Ni3GeS4 [C2] was studied in DFT-r2SCAN, where its largest site-resolved magnetic moment equals 1.03 Bohr magnetons and its saturation magnetic polarisation Js equals 0.00 T.